crystal; space group; system; functional; remark; result
La2Pt3HfGe4; C222; -; optB88-vdW; -; density of states within about 0.4 eV of the Fermi level 0.395 states/eV per atom
GaNiPdSc; No. 216; tantalum-on-scandium substitution, site fraction 1/8; DFT (PBEsol); -; density of states within about 0.4 eV of the Fermi level 0.595 states/eV per atom
CuSbSr; No. 194; -; optPBE-vdW; -; density of states within about 0.2 eV of the Fermi level 0.155 states/eV per atom
SmCu2Sn2; P4/nmm; -; DFT (PBEsol); -; "density of states within about 0.2 eV of the Fermi level 2.474 states/eV per atom; spin polarisation near the Fermi level 81.02 %; largest spin moment on one atom 5.642 μB"
Mg2ZnZr2; -; (001) slab, slab thickness of about 10 Å, indexed in the ordered cell, Mg atoms nearest the surface replaced with Cd; vdW-DF2; -; work function 4.0 eV
IrLiSbSc; No. 216; (110)-oriented surface, slab thickness = 9.0 Å; vdW-DF-C09; -; work function 2.2 eV
BeZnCd8S4Te6; Pm; -; hybrid DFT (HSE06); -; energy of mixing from BeCd4S2Te3 and ZnCd4S2Te3 in the R3m structure -1.444 meV/atom
Sr3Ga2As4; C2/c; -; hybrid DFT (HSE06); -; volume 27 Å³/atom
Au6Ga3Sr2; No. 167; aluminum-on-gallium substitution, site fraction 1/12; DFT (PBEsol); -; density of states within about 0.4 eV of the Fermi level 0.344 states/eV per atom
AsBaSbZn2; No. 129; -; DFT (LDA); without LO-TO splitting; highest zone-center phonon frequency 178 cm-1
OZr3; No. 182; hydrogen-on-oxygen substitution, site fraction 1/6; vdW-DF2; -; substitution energy 5.6 eV
CuF3 (copper(III) fluoride); -; atomically thin sheet; DFT (PBEsol); -; ionization energy 9.3 eV
ordered Hf0.25Zr0.5Ti0.25N; No. 156; tantalum-on-zirconium substitution (site 2 of 2), site fraction 1/8; AM05; -; density of states within about 0.4 eV of the Fermi level 0.310 states/eV per atom
AlCoHfIr; No. 216; (110)-oriented surface, slab thickness = 6.5 Å; hybrid DFT (HSE06); -; computed band gap 0.0 eV
Cr2GeMnSe6; No. 146; neutral chromium-site vacancy (site 1 of 2), 30-atom supercell; DFT (r2SCAN); -; "density of states within about 0.4 eV of the Fermi level 0.351 states/eV per atom; spin polarisation near the Fermi level 34.81 %; net spin moment of the cell 24.64 μB; largest spin moment on one atom 4.061 μB"
rutile-type ruthenium dioxide; -; sodium-on-ruthenium substitution, site fraction 1/8; PET-OMAD-S (machine-learned potential); -; substitution energy 0.4 eV
CsH6KSi; No. 216; (110)-oriented surface, slab thickness = 8.6 Å; HISS+SOC; -; computed smallest direct gap 3.595 eV
NaInSe2; R-3m; (11-20) surface, 7.9 Å film; PBE0@PBE; -; ionization energy 6.4 eV
PdSnZr; No. 194; (10-10)-oriented surface, slab thickness = 12.1 Å; hybrid DFT (HSE06); -; density of states within about 0.2 eV of the Fermi level 0.578 states/eV per atom
Pd5Si2Y2; No. 123; zinc-on-silicon substitution, site fraction 1/8; HSEsol; -; density of states within about 0.4 eV of the Fermi level 0.285 states/eV per atom
Hf4Pd2Ag3Au3; I4mm; -; DFT (PBEsol); -; "density of states within about 0.4 eV of the Fermi level 0.376 states/eV per atom; energy of mixing from Hf2PdAu3 and Hf2PdAg3 in the P4mm structure -3.443 meV/atom"
KRhSe2; No. 166; -; hybrid DFT (HSE06); doubtful: it includes the strain energy of another functional's geometry; formation energy -0.9 eV/atom
copper molybdate-III; No. 2; cobalt-on-molybdenum substitution, site fraction 1/4; vdW-DF2; "not the ground state; doubtful: the moment doesn't fit the electron count, so bands are partly filled on this k-mesh"; "computed widest gap near the Fermi level 0.327 eV; computed gap between filled and empty levels 0.000 eV"
SiO2 (silica); No. 122; magnesium-on-silicon substitution, site fraction 1/16; PBEsol+D3(BJ); -; "net spin moment of the cell 2 μB; largest spin moment on one atom 0.389 μB"